{"compound": "SiH2(NMe2)2 adsorbed on bare TiN(100)", "system": "coverage 0.86 per nm², intact", "method": "r2SCAN+rVV10", "shortest bond from adsorbate N to surface Ti [Å]": 2.45, "shortest bond from adsorbate H to surface Ti [Å]": 2.03, "shortest bond from adsorbate Si to surface N [Å]": 1.75, "largest change in Si-H bond length on adsorption [Å]": 0.106, "largest change in Si-N bond length on adsorption [Å]": 0.103, "largest change in C-N bond length on adsorption [Å]": 0.021}